## tetragonal CdZnTe2 (001) [zincblende (100)] covered by tetragonal CdSnAs2 (100), lattice match 3
r²SCAN+rVV10 with HSE06 band edges results
remark: not checked against measurements
valence offset (film less substrate): 0.47 eV
conduction offset (film less substrate): -0.87 eV